compound	symmetry	case	method	remark	result
gas-phase reaction MoOF4 + HOSiH2OSiH2OH → MoO(OSiH2OSiH2OH)F3 + HF	-	path: proton relay through the neighboring OH; second reactant: a molecular model of a pair of neighbouring silanols; surface modeled: silica	ωB97X-D3(BJ)	-	Δ‡S at 298 K and 1 bar (singlet PES, referenced to separated reactants) -213.5 J/(mol K); ΔZPE‡ (singlet, relative to separated reactants) -2.1 kJ/mol
CC(O)CHCO/Mo(111) adsorption system	-	-	rev-vdW-DF2	-	d(C_ads–Mo_surf), shortest 2.12 Å; d(O_ads–Mo_surf), shortest 2.14 Å; d_max(C-C) within the adsorbate 1.47 Å; largest C-O bond length inside the adsorbate 1.39 Å; adsorbate C–H bond length 1.10 Å
OH-terminated amorphous InGaZnO₄ (6.9 OH nm⁻²)	-	surface Ga atom (bonded to 4 O, and to N of the adsorbate; 1.0 Å below the adsorbate-free surface's top heavy atom) beside intact adsorbed SiH3(NMe2), adsorbed at an areal density of 0.86/nm²	HSE06 ΔSCF on r2SCAN+rVV10 geometries	its lab check passed, but had no case like this; one small patch, and a learned potential made the glass; the surface is metastable, as it has a lower form; partly dissociated, with a bond stretched by over 18%	XPS chemical shift of Ga 2p3/2 from the substrate component 0.18 eV
Co_Si at the CoSi₂(111) (Si-terminated)/TaN(0001) (WC-type, N-terminated) coincidence interface	-	substituting on the most compressed Si site, one antisite atom per 0.86 nm², matched at 7:12 surface cells, rotated by 10.9°, TaN strained by -2.2% and -2.2%	r2SCAN meta-GGA	not checked against measurements; an idealized interface, with no sites tried inside the TaN; a lower structure may exist; the clean interface may be only metastable	E_seg vs. substitutional solute in bulk CoSi₂ (E_seg < 0: segregation favored) -0.03 eV
gas-phase reaction Al(iPr-amd)Cl2 → Al(CH3)Cl2 + CH3CH(CH3)NC(CH3)NCHCH3	-	iPr-amd: N,N'-diisopropylacetamidinate	CCSD(T)//PBE0-D3(BJ)	not checked against measurements	ΔH_rxn at 298 K 284.8 kJ/mol
reaction Ir(Cp)* + H* → Ir* + CpH* on Ir(211)	-	-	r2SCAN+rVV10//rev-vdW-DF2	the same calculation in rev-vdW-DF2 missed its lab check; the saddle is mainly another motion than the bond's breaking	Ea relative to separately adsorbed reactants 1.62 eV
silicon-I	-	Mo_Si defect, net magnetization 2 μB (q = 0), 1 μB (q = -1)	r2SCAN meta-GGA	one charge would lose its carrier to a band; such values missed their lab check	reorganization energy in charge state 0, from the optimized geometry of charge state -1 0.05 eV; Huang–Rhys factor on the q = 0 potential energy surface, starting from the q = -1 structure 1.5; ħΩ (charge 0, 0/-1 configuration coordinate) 34 meV; reorganization energy in charge state -1, from the optimized geometry of charge state 0 0.05 eV; Huang–Rhys factor on the q = -1 potential energy surface, starting from the q = 0 structure 1.4; ħΩ (charge -1, 0/-1 configuration coordinate) 34 meV
polar orthorhombic Hf₀.₅Zr₀.₅O₂ (space group Pca2_1) with 6.25% of the cations replaced by La and 3.12% of the anions replaced by F	-	zero external stress, random alloy modelled by one Hf₁₅Zr₁₅La₂O₆₂F₂ SQS	DFT (PBEsol)	not checked against measurements	mean high-frequency relative permittivity 5.22
gaseous MoO2Cl(OMe)	-	name: chloro(methoxo)dioxomolybdenum	ωB97M-V without VV10//ωB97X-D3(BJ)	not checked against measurements	α_iso (static, electronic) 11.2 Å³
germanium (Ge)	Fd3̄m	stretched along [221], otherwise unconstrained	r2SCAN meta-GGA	-	transverse strain ε⊥ orthogonal to [11̄0] and the load under an applied tensile strain of 15% -4.0 %; transverse strain ε⊥ orthogonal to [11̄0] and the load under an applied tensile strain of 17.5% -4.9 %; transverse strain ε⊥ orthogonal to [11̄0] and the load under an applied tensile strain of 20% -6.4 %; transverse strain ε⊥ orthogonal to [11̄0] and the load under an applied tensile strain of 22.5% -7.5 %; transverse strain ε⊥ orthogonal to [11̄0] and the load under an applied tensile strain of 25% -8.8 %; transverse strain ε⊥ orthogonal to [11̄0] and the load under an applied tensile strain of 27.5% -6.2 %
Al adsorbed on free-standing single-layer 2H-MoSe₂	-	-	rev-vdW-DF2	depends on the cell's size; not checked against measurements	binding energy of the free neutral atom to the sheet (positive if bound) 1.39 eV
the first intermediate in the aqueous cleavage of the Si-Si bond of SiF-Si across the dimer of a nine-atom cage cut from Si(100) and capped with H (a cluster model of silicon) by OH⁻	-	3 further explicit waters, etchant at 1 mol/L, associative path; at this point: adduct	B3LYP-D4/C-PCM	-	Si(central)–Si(leaving) bond length 2.391 Å; new Si–O bond length 1.716 Å; angle between the newly bound group and the leaving group at the reaction center 125 °
amorphous SiO₂ surface with an OH density of 4.1 nm⁻²	-	reaction [C2H3O2]* + Mo(PhEt)2 → [C2H3O2]Mo(PhEt)* + PhEt (Mo(PhEt)2 = bis(ethylbenzene)molybdenum) at a full inhibitor layer of acetic acid (bound by AcOH + OH* → C2H3O2* + H2O; 3.4 per nm²), less one molecule per cell,, simulation cell cross-section 1.45 nm²	optB88-vdW//r2SCAN+rVV10	not checked against measurements; one patch of a glass that a learned potential made; the separated products may be too high; the slab has a lower form	energy of the separated products relative to the separated reactants 1.31 eV
bare (001)-oriented monoclinic WO₃ surface	-	ordered monolayer of the thiol C6H6S (R-SH → RS* + H*, R = phenyl, H* on a surface anion), 3.69 molecules/nm², 2 per cell	BEEF-vdW on rev-vdW-DF2 geometries	this kind of calculation missed its lab check; such changes were mostly too negative; protons moved, so the layer isn't quite the equation's product	ΔWF upon coating (vacuum-level offset, band bending not included) -1.80 eV
gas-phase reaction Zr(NHEt)(NMe2)3 → Zr(NH2)(NMe2)3 + C2H4	-	-	transition-state theory on r2SCAN-D4//PBE0-D3(BJ)	not checked against measurements	lg(k∞/s⁻¹) at T = 200 °C -15.6; lg(k∞/s⁻¹) at T = 300 °C -10.6; lg(k∞/s⁻¹) at T = 400 °C -7.0
amorphous In-Ga-Zn oxide (In:Ga:Zn = 1:2:1)	-	O atom (bonded to 1 In and 2 Ga; 2.56 Å from the defect) at an O vacancy (charge +2; the missing O was bonded to 3 Ga; nearest metals Ga at 2.5 Å, Ga at 2.6 Å, Ga at 2.8 Å, Zn at 3.5 Å and Ga at 3.6 Å)	LAK on r2SCAN geometries	such values missed their lab check; a learned potential made the glass; includes a lasting rearrangement of the glass	NQCC C_Q for ¹⁷O 4.81 MHz
gaseous YC12H42N3Si6 in the saturated vapor over solid Y2(C4H14NSi2)6 (C4H14NSi2 has SMILES C[SiH](C)[N-][SiH](C)C)	-	molecular crystal in the P1̄ structure, primitive cell of 2 formula units	rev-vdW-DF2	this method missed its lab check on differences between like compounds; melting and decomposition are ignored; this method overstates metal-organics' vapor pressures, on average over tenfold; this functional's sublimation energies depend on the pseudopotentials	mole fraction in the saturated vapor at a total pressure of 1 Torr 1
gas-phase reaction WOCl4(C2H4) → WOCl4 + C2H4	-	-	PBE0-D3(BJ)	a ligand is only loosely held	min. d(W-C) to the dissociating ligand, reactant structure 3.240 Å; maximum W–C bond distance to the dissociating ligand in the undissociated reactant 3.243 Å; Σ(Wiberg-Mayer bond orders) to the leaving ligand 0.10; Bader charge of the leaving ligand in the reactant 0.04 e; electronic bond dissociation energy without fragment relaxation 38 kJ/mol
aqueous reaction HfF₃-OSi(OH)₃ + HF (Hf–O cleavage, Hf silicate cluster model)	-	plus 3 explicit H2O, etchant conc. 1 M, route beginning with attachment of the incoming group to the metal	PBE0-D3(BJ)/SMD//B3LYP-D4	this method missed its lab check; includes the metal's uptake of water; the metal may hold too few waters; forms with a further bridge, which can be much lower, were left out	G(reactant complex) − G(separated reactants) at 25 °C -65.6 kJ/mol; Gibbs free energy of the first transition state (Hf-F bond formation) relative to the separated reactants at 25 °C -22.7 kJ/mol; G_rel of the 1st intermediate (intact bond, new metal-bound group other than H2O, T = 25 °C, referenced to separated reactants) -32.2 kJ/mol; Gibbs free energy of the second intermediate (bond intact, new non-water ligand on the metal) relative to the separated reactants at 25 °C -68.1 kJ/mol; Gibbs free energy of the third intermediate (bond intact, new non-water ligand on the metal) relative to the separated reactants at 25 °C -76.8 kJ/mol; Gibbs free energy of the fourth transition state (Hf-O bond cleavage) relative to the separated reactants at 25 °C -48.7 kJ/mol
TiCl₄/GaN(101̄0) adsorption system with a bare substrate	-	molecular adsorption, coverage 1.01 nm⁻²	RPA@PBEsol//r2SCAN+rVV10	not checked against measurements; partly dissociated, with a bond stretched by over 18%	binding energy to the surface (negative if bound) -3.27 eV
NbHCp2 adsorbed on Si-terminated NbSi2(10-12)	-	-	r2SCAN+rVV10//rev-vdW-DF2	the same calculation in rev-vdW-DF2 missed its lab check	E_f [reference phases: Nb(s), CH₄(g), H₂(g)] 10.25 eV
vapor-phase ligand metathesis of PtCl₂(CO)₂ with Al(CH₃)₃ giving Pt(CH₃)Cl(CO)₂ and Al(CH₃)₂Cl	-	-	CCSD(T)//ωB97X-D3(BJ)	not checked against measurements	heat of reaction ΔH at 298 K -114.8 kJ/mol
antipolar orthorhombic (Pbca) HfO2 with Ba on 3.12% of the cation sites and compensating vacancies on 1.56% of the O sites	-	clamped to the polar phase's (111) plane at +1% biaxial strain, in its own lowest orientation, one quasi-random Hf31BaO63 cell	r2SCAN meta-GGA	not checked against measurements	shortest lattice parameter of the pseudocubic cell 5.050 Å; intermediate axis length of the pseudocubic unit cell 5.112 Å; largest pseudocubic lattice parameter 5.282 Å
bcc niobium	-	Co_Nb-V_Nb complex, at the lowest point of the migration energy curve	DFT (PBEsol)	this method missed its lab check	relaxation volume -16.1 Å³
acid hydrolysis of the Si–C bond in Si(OH)₃-CH₂SiH₃ (a cluster model of SiC or SiCO) by H₃O⁺ in aqueous solution	-	reactants plus 4 explicit H2O, etchant conc. 1 M, direct non-adduct route	PBE0-D3(BJ)/SMD//B3LYP-D4	this method missed its lab check; probably too high, as the hydronium must stay beside the bond	overall free-energy barrier ΔG‡ (25 °C, largest climb from the reactants or any earlier minimum) 151.2 kJ/mol; lg(k/s⁻¹) per bond from Eyring theory at 25 °C and c(etchant) = 1 mol/L -13.7
B + Ta system (two neutral atoms in free space)	-	lowest-energy state found, classical scattering from the repulsive branch, as a function of c.m. collision energy	scalar-relativistic LDA	not checked against measurements	transport cross section at 100 eV 2.45 Å²; transport cross section at 300 eV 1.45 Å²; transport cross section at 1000 eV 0.701 Å²; transport cross section at 3000 eV 0.320 Å²
gas-phase ligand exchange Hf(N(CH3)2)4 + BH3 → HfH(N(CH3)2)3 + BH2N(CH3)2	-	-	PBE0-D3(BJ)//ωB97X-D3(BJ)	not checked against measurements	heat of reaction ΔH at 298 K -76.6 kJ/mol
rutile MgF2	P42/mnm	interstitial Si	DD-RSH-CAM	a lower state may be missing; the host's gap may be too wide; this method missed its lab check	transition level (4-/3-) above Ev 13.04 eV; transition level (4-/3-) below Ec 1.17 eV
non-crystalline In–Ga–Zn oxide with [In]:[Ga]:[Zn] = 4:2:3	-	Zn atom (bonded to 4 O; to 5 O without the defect; 2.37 Å from the defect) at an O vacancy holding two H (charge +2; as one H on metal and a hydroxyl; the missing O was bonded to 1 In, 1 Ga and 2 Zn; nearest metals Ga at 1.8 Å, Zn at 2.1 Å, In at 2.5 Å, Zn at 2.9 Å and Zn at 3.5 Å)	LAK on r2SCAN geometries	such values missed their lab check; a learned potential made the glass	C_Q(⁶⁷Zn) -14.4 MHz
SiFN(CH₃)₂(ads) → SiN(CH₃)₂(ads) + F(ads) on Si-terminated NiSi₂(111)	-	-	r2SCAN+rVV10//rev-vdW-DF2	the same calculation in rev-vdW-DF2 missed its lab check	activation energy from the adsorbed reactant 1.20 eV
non-crystalline In–Ga–Zn oxide with [In]:[Ga]:[Zn] = 4:1:1	-	O atom (bonded to 4 In at 2.13 to 2.47 Å), melt-quench model no. 4, without defects	r2SCAN with semicore states	such values missed their lab check; a learned potential made the glass	NQCC C_Q for ¹⁷O 1.77 MHz
4H-silicon carbide	-	Cl_C-Fᵢ complex, 4H structure, charge state 0, at the carbon site coordinated by 4 silicon atoms at 1.88 to 1.90 Å	r2SCAN meta-GGA	such values missed their lab check	carbon 1s initial-state core-level shift (CLS) in binding energy with respect to the pristine crystal, for the one atom with the lower value among 2 inequivalent types 2.7 Å from the center of the defect -0.13 eV; initial-state ΔEB(C 1s) w.r.t. perfect crystal (one atom at r = 2.7 Å from defect center, higher-valued of 2 site types at this r) 0.30 eV; carbon 1s initial-state core-level shift (CLS) in binding energy with respect to the pristine crystal, for the one atom with the lower value among 2 inequivalent types 2.8 Å from the center of the defect -0.21 eV; initial-state ΔEB(C 1s) w.r.t. perfect crystal (one atom at r = 2.8 Å from defect center, higher-valued of 2 site types at this r) -0.09 eV; C 1s XPS binding energy shift from the pristine host (initial-state approximation, one atom 3.1 Å away from the defect center) 0.46 eV; C 1s XPS binding energy shift from the pristine host (initial-state approximation, one atom 3.2 Å away from the defect center) 0.45 eV